Mg2CdZnTe3Se [Pmm2] was studied in PBEsol+U, where its mean atomic volume equals 30 A^3/atom.
Li2HgSiSe4 [I-42m] was studied in PET-OMAD-S (machine-learned potential), where its G_VRH equals 13.60 GPa, its isotropic Young's modulus in the Voigt–Reuss–Hill (VRH) scheme equals 36.20 GPa, its elastic stiffness coefficient c11 equals 52.96 GPa, its elastic stiffness coefficient c12 equals 35.20 GPa, its elastic stiffness coefficient c13 equals 26.40 GPa and its elastic stiffness coefficient c33 equals 43.62 GPa.
Li4Si2SeS5 [P1] was studied in SevenNet-l3i5 (machine-learned potential), where its bulk modulus equals 28 GPa.
Ge2In2S5 [P-3m1] was studied in hybrid DFT (HSE06), where its computed band gap equals 0.0 eV.
tetragonal CaWO4 (+3.38% shear strain between [110] and [001]) was studied in mTASK, where its computed band gap equals 5.5 eV.
InAl5AsSb5 [P3m1] (-1.5% biaxial strain in the (11-20) plane) was studied in DFT-PBEsol, where its mean atomic volume equals 28 A^3/atom.
CaAgZnSi2 [I-4m2] (+3% biaxial strain in the (001) plane, other dimensions held) was studied in DFT (LDA), where its N(E) within ~0.2 eV of EF equals 0.221 states/eV per atom, its energy difference ΔE with respect to the unstrained lattice equals 18.13 meV per atom and its direction-averaged in-plane stress σip (positive for tension) equals 5.157 GPa.
Within DFT (r2SCAN), Hg3SeTe2 [Imm2] is found to have a ρ_calc of 7.747 g cm⁻³, an average nearest-neighbor distance ⟨dNN⟩ of 2.737 Å, an a-axis length of 4.565 Å, a unit-cell parameter b of 13.69 Å, a c-axis length of 6.420 Å and an average Hg-site bond length (4 nearest neighbors) of 2.792 Å.